Simulation summary

Crystal; Space group; Case; Method; Mean atomic volume [Å^3/atom]
Zn2Ge2P3As; C2, #5; -; r²SCAN+SOC; 21
AlB2P2As; Imm2, #44; under 7.5 GPa pressure; DFT (PBEsol); 14